| Crystal | System | Functional | Remark | Harmonic vibrational frequency [1/cm] | Harmonic vibrational frequency upon H-to-D isotopic substitution [1/cm] |
|---|---|---|---|---|---|
| amorphous SiO2 with 4.1 OH per nm² | band of the antisymmetric Si-O stretch of OH bonded to Si (mixed with the bend of OH bonded to Si; one mode per cell) at the reacting site after the step O-H* + SiMe3Cl → O-SiMe3* + HCl, 1.5 nm² cell | r2SCAN+rVV10 | such values missed their lab check in r2SCAN+rVV10; one small patch, and a learned potential made the glass; the product may have lower forms | 1041 | 1002 |